First-principles data

Within LAK on r2SCAN geometries, an O atom (bonded to 1 In, 1 Ga and 1 Zn; 3.26 Å from the defect) at an O vacancy (charge 0; the missing O was bonded to 3 In and 1 Ga; nearest metals In at 1.7 Å, In at 2.2 Å, Ga at 2.2 Å, In at 2.3 Å and Ga at 3.5 Å) in InGaZnO4 with an amorphous structure (remark: such values missed their lab check; a learned potential made the glass; it may ionize in a larger cell) is found to have a ¹⁷O QCC (C_Q) of 4.59 MHz.